{"formula": "reaction Mo(N(CH3)2)* → Mo* + N(CH3)2* on Mo(110) precovered with 10.7 O per nm²", "case": "1.12 nm² cell", "xc": "r2SCAN+rVV10//rev-vdW-DF2", "remark": "the same calculation in rev-vdW-DF2 missed its lab check on clean surfaces' barriers; the layer has a lower arrangement that the search missed; the barrier may be too high, as the path starts above the reactants' lowest state; the layer rearranges into a higher form than its reference, and a lower one may exist", "ETS − E(separately adsorbed products) [eV]": 1.18, "ΔΔE_TS (covered − clean, each vs. gas phase) [eV]": 1.34}
{"formula": "the reaction H2* + Cl* → HCl* + H* on Rh(111) precovered with 4.0 Cl per nm²", "case": "1.01 nm² cell", "xc": "r2SCAN+rVV10//rev-vdW-DF2", "remark": "the same calculation in rev-vdW-DF2 missed its lab check on clean surfaces' barriers; an adsorbed state may be short-lived; a stray imaginary mode, so a lower structure may lie near; DFT didn't follow the whole path; the slab's lower magnetic state isn't used; the top lies below the separated reactants or products", "ETS − E(separately adsorbed products) [eV]": -0.12}
{"formula": "the reaction H2* → 2 H* on Ru(0001) precovered with 1.9 acac per nm²", "case": "1.59 nm² cell, acac: acetylacetonate", "xc": "optB88-vdW//rev-vdW-DF2", "remark": "the same calculation in rev-vdW-DF2 missed its lab check on clean surfaces' barriers", "ETS − E(separately adsorbed products) [eV]": 0.78, "transition-state energy referenced to the vapor-phase reactant [eV]": -0.27}